Cd7SSe4Te2 (space group R-3m) was studied in MACE-MPA-0 (machine-learned potential), where its formation energy per atom equals -0.42 eV/atom. Within RPA@r2SCAN, rock-salt cadmium selenide is found to have an E − E(NiAs-type) of -21.96 meV atom⁻¹. LaCoIr (space group Imma) (pressure: 20 GPa) was studied in GGA-PBEsol (remark: without LO-TO splitting), where its ω_max(Γ) equals 289 cm^-1. Within MS2, NaLiSc2S4 (space group P3m1) (ε_biax = -4.5% in the (0001) plane, all other strains zero) is found to have an effective mass of electrons of 0.69 m₀. MgYPd (space group Pnma) was studied in MS1, where its cell volume per atom equals 21.7 A^3/atom. Within LDA, MnNi5 (space group P-62m) is found to have a net magnetic moment μ of 0.86 μB per atom. FePt4Ni4 (space group I4/mmm) (uniaxial [100] strain of -2.4%) was studied in GGA-PBEsol, where its net magnetic moment μ equals 0.76 μB per atom. Within rMS-RPBEl, TiW2 (space group P63/mmc) is found to have a cell volume per atom of 17.1 A^3/atom. Mn12Ge5 (space group R32) was studied in PET-OMat-S (machine-learned potential) (remark: without LO-TO splitting), where its ω_max(Γ) equals 310 cm^-1. Within HSE06, AlGaB4 (space group Fmm2) (remark: doubtful: it includes the strain energy of another functional's geometry) is found to have a ΔE vs. Immm order of -3.871 meV atom⁻¹. SrCu2SiS4 (space group I-42m) was studied in LDA, where its cell volume per atom equals 18.6 A^3/atom. Within LDA, Ca2ZrO4 (space group I4/mmm) is found to have a formation energy per atom of -3.42 eV/atom. TiIr (space group P4/mmm) (-2.4% axial strain along [001] at fixed cross-section) was studied in WC, where its average DOS within approximately ±0.2 eV of the Fermi level equals 0.975 states/eV per atom, its Fermi-surface average of v_F equals 4.302 10⁵ m/s and its uniaxial stress (tension positive) equals -8.869 GPa. Within LDA, vanadyl phosphate (VPO5) (space group P4/nmm) (remark: doubtful: it relaxed to a cell whose proportions differ from the given one's by over 8%) is found to have an orientationally averaged effective hole mass (harmonic average) of 1.716 m₀. Cd5BeS3Te3 (space group Cm) was studied in HSE06, where its calculated direct band gap equals 1.667 eV. InMnGaBr6 (space group P312) was studied in TASK, where its calculated energy band gap equals 1.90 eV.